Sc3S4 (space group R-3m), start: PBEsol by G0W0@PBEsol => electron lifetime at 2 eV (G0W0 on PBEsol) 2.2 fs, electron inelastic mean free path at 2 eV (G0W0 on top of PBEsol) 0.4 nm, τ_h at 2 eV (G₀W₀, PBEsol starting point) 14.8 fs, hot-hole inelastic scattering length at 2 eV by G0W0 starting from PBEsol 2.2 nm, electron inelastic mean free path at 5 eV (G0W0 on top of PBEsol) 0.6 nm
D03 Fe3Co (space group Fm-3m) by G0W0@PBEsol => electron lifetime at 2 eV (G0W0 on PBEsol) 4.2 fs, electron inelastic mean free path at 2 eV (G0W0 on top of PBEsol) 1.1 nm, electron inelastic mean free path at 5 eV (G0W0 on top of PBEsol) 1.1 nm, τ_h at 2 eV (G₀W₀, PBEsol starting point) 4.3 fs, hot-hole inelastic scattering length at 2 eV by G0W0 starting from PBEsol 0.9 nm, λ_maj/λ_min for 2 eV electrons (G0W0/PBEsol) 22.8
GaCo8Fe4Mn3 (space group Pm-3m) by G0W0@PBEsol => electron lifetime at 2 eV (G0W0 on PBEsol) 4.3 fs, electron inelastic mean free path at 2 eV (G0W0 on top of PBEsol) 1.2 nm, electron inelastic mean free path at 5 eV (G0W0 on top of PBEsol) 1.1 nm, τ_h at 2 eV (G₀W₀, PBEsol starting point) 4.4 fs, hot-hole inelastic scattering length at 2 eV by G0W0 starting from PBEsol 0.6 nm, λ_maj/λ_min for 2 eV electrons (G0W0/PBEsol) 19.4
CoMnB2 (space group Pmc21) by G0W0@PBEsol => electron lifetime at 2 eV (G0W0 on PBEsol) 3.2 fs, electron inelastic mean free path at 2 eV (G0W0 on top of PBEsol) 0.9 nm, electron inelastic mean free path at 5 eV (G0W0 on top of PBEsol) 0.5 nm, τ_h at 2 eV (G₀W₀, PBEsol starting point) 2.5 fs, hot-hole inelastic scattering length at 2 eV by G0W0 starting from PBEsol 0.6 nm, λ_maj/λ_min for 2 eV electrons (G0W0/PBEsol) 4.1
Co3Mn (space group P4/mmm) by G0W0@PBEsol => electron lifetime at 2 eV (G0W0 on PBEsol) 3.3 fs, electron inelastic mean free path at 2 eV (G0W0 on top of PBEsol) 1.1 nm, electron inelastic mean free path at 5 eV (G0W0 on top of PBEsol) 1.1 nm, τ_h at 2 eV (G₀W₀, PBEsol starting point) 2.9 fs, hot-hole inelastic scattering length at 2 eV by G0W0 starting from PBEsol 0.5 nm, λ_maj/λ_min for 2 eV electrons (G0W0/PBEsol) 17.5
CoNi2 (space group Immm) by G0W0@PBEsol => electron lifetime at 2 eV (G0W0 on PBEsol) 2.9 fs, electron inelastic mean free path at 2 eV (G0W0 on top of PBEsol) 3.1 nm, electron inelastic mean free path at 5 eV (G0W0 on top of PBEsol) 1.8 nm, τ_h at 2 eV (G₀W₀, PBEsol starting point) 1.8 fs, hot-hole inelastic scattering length at 2 eV by G0W0 starting from PBEsol 0.4 nm, λ_maj/λ_min for 2 eV electrons (G0W0/PBEsol) 7.9
Fe5SiB2 (space group I4/mcm) by G0W0@PBEsol => electron lifetime at 2 eV (G0W0 on PBEsol) 2.5 fs, electron inelastic mean free path at 2 eV (G0W0 on top of PBEsol) 0.7 nm, electron inelastic mean free path at 5 eV (G0W0 on top of PBEsol) 0.4 nm, τ_h at 2 eV (G₀W₀, PBEsol starting point) 3.0 fs, hot-hole inelastic scattering length at 2 eV by G0W0 starting from PBEsol 0.3 nm, λ_maj/λ_min for 2 eV electrons (G0W0/PBEsol) 4.7
Zn2AuAg (space group Fm-3m), start: PBEsol by G0W0@PBEsol => electron lifetime at 2 eV (G0W0 on PBEsol) 23.0 fs, electron inelastic mean free path at 2 eV (G0W0 on top of PBEsol) 23.0 nm, τ_h at 2 eV (G₀W₀, PBEsol starting point) 13.9 fs, hot-hole inelastic scattering length at 2 eV by G0W0 starting from PBEsol 13.9 nm, electron inelastic mean free path at 5 eV (G0W0 on top of PBEsol) 5.2 nm
Zn3Ag (space group Pm-3m), start: PBEsol by G0W0@PBEsol => electron lifetime at 2 eV (G0W0 on PBEsol) 12.0 fs, electron inelastic mean free path at 2 eV (G0W0 on top of PBEsol) 19.5 nm, τ_h at 2 eV (G₀W₀, PBEsol starting point) 12.8 fs, hot-hole inelastic scattering length at 2 eV by G0W0 starting from PBEsol 15.1 nm, electron inelastic mean free path at 5 eV (G0W0 on top of PBEsol) 4.5 nm
Hf4LiS7 (space group R3m), start: PBEsol by G0W0@PBEsol => electron lifetime at 2 eV (G0W0 on PBEsol) 4.2 fs, electron inelastic mean free path at 2 eV (G0W0 on top of PBEsol) 1.6 nm, τ_h at 2 eV (G₀W₀, PBEsol starting point) 16.6 fs, hot-hole inelastic scattering length at 2 eV by G0W0 starting from PBEsol 5.3 nm, electron inelastic mean free path at 5 eV (G0W0 on top of PBEsol) 0.7 nm
NiCoFe2 (space group Fm-3m) by G0W0@PBEsol => electron lifetime at 2 eV (G0W0 on PBEsol) 2.0 fs, electron inelastic mean free path at 2 eV (G0W0 on top of PBEsol) 1.4 nm, electron inelastic mean free path at 5 eV (G0W0 on top of PBEsol) 1.1 nm, τ_h at 2 eV (G₀W₀, PBEsol starting point) 3.1 fs, hot-hole inelastic scattering length at 2 eV by G0W0 starting from PBEsol 0.6 nm, λ_maj/λ_min for 2 eV electrons (G0W0/PBEsol) 20.6
HfFe3 (space group P63/mmc) by G0W0@PBEsol => electron lifetime at 2 eV (G0W0 on PBEsol) 4.0 fs, electron inelastic mean free path at 2 eV (G0W0 on top of PBEsol) 0.6 nm, electron inelastic mean free path at 5 eV (G0W0 on top of PBEsol) 0.4 nm, τ_h at 2 eV (G₀W₀, PBEsol starting point) 3.5 fs, hot-hole inelastic scattering length at 2 eV by G0W0 starting from PBEsol 0.4 nm, λ_maj/λ_min for 2 eV electrons (G0W0/PBEsol) 4.4
L12 PtFe3 (space group Pm-3m) by G0W0@PBEsol => electron lifetime at 2 eV (G0W0 on PBEsol) 2.0 fs, electron inelastic mean free path at 2 eV (G0W0 on top of PBEsol) 0.7 nm, electron inelastic mean free path at 5 eV (G0W0 on top of PBEsol) 1.1 nm, τ_h at 2 eV (G₀W₀, PBEsol starting point) 2.2 fs, hot-hole inelastic scattering length at 2 eV by G0W0 starting from PBEsol 0.6 nm, λ_maj/λ_min for 2 eV electrons (G0W0/PBEsol) 25.4
PdFe2 (space group I4/mmm) by G0W0@PBEsol => electron lifetime at 2 eV (G0W0 on PBEsol) 1.8 fs, electron inelastic mean free path at 2 eV (G0W0 on top of PBEsol) 0.7 nm, electron inelastic mean free path at 5 eV (G0W0 on top of PBEsol) 1.2 nm, τ_h at 2 eV (G₀W₀, PBEsol starting point) 2.9 fs, hot-hole inelastic scattering length at 2 eV by G0W0 starting from PBEsol 0.6 nm, λ_maj/λ_min for 2 eV electrons (G0W0/PBEsol) 30.4
Mn3FeNi6 (space group Pm), start: PBEsol by G0W0@PBEsol => electron lifetime at 2 eV (G0W0 on PBEsol) 3.4 fs, electron inelastic mean free path at 2 eV (G0W0 on top of PBEsol) 0.9 nm, τ_h at 2 eV (G₀W₀, PBEsol starting point) 2.5 fs, hot-hole inelastic scattering length at 2 eV by G0W0 starting from PBEsol 0.3 nm, electron inelastic mean free path at 5 eV (G0W0 on top of PBEsol) 1.0 nm, λ_maj/λ_min for 2 eV electrons (G0W0/PBEsol) 31.3
Ga2Co3Fe3 (space group Pmmm) by G0W0@PBEsol => electron lifetime at 2 eV (G0W0 on PBEsol) 3.1 fs, electron inelastic mean free path at 2 eV (G0W0 on top of PBEsol) 1.7 nm, electron inelastic mean free path at 5 eV (G0W0 on top of PBEsol) 1.2 nm, τ_h at 2 eV (G₀W₀, PBEsol starting point) 2.6 fs, hot-hole inelastic scattering length at 2 eV by G0W0 starting from PBEsol 0.4 nm, λ_maj/λ_min for 2 eV electrons (G0W0/PBEsol) 8.6